GaS in R3m, no. 160; PET-OMat-S (machine-learned potential) (remark: doubtful: it includes the strain energy of another functional's geometry); ΔHf: -0.63 eV atom⁻¹ [observed: GaS (P63/mmc): formation enthalpy -209.2 kJ/mol (298.15 K)]